GGA-PBEsol run on MgCdO2 [R3m], +3.6% biaxial strain in the (0001) plane, other dimensions held finished: energy relative to the unstrained cell = 23.22 meV/atom, mean in-plane stress, positive in tension = 7.141 GPa
PET-OMat-S (machine-learned potential) run on orthorhombic Al4Ni2TaTi [Pmm2], under uniaxial strain of -2% in the [001] direction (remark: doubtful: it relaxed to a cell whose proportions differ from the given one's by over 8%) finished: energy relative to the unstrained cell = 2.689 meV/atom, uniaxial stress, positive in tension = -2.898 GPa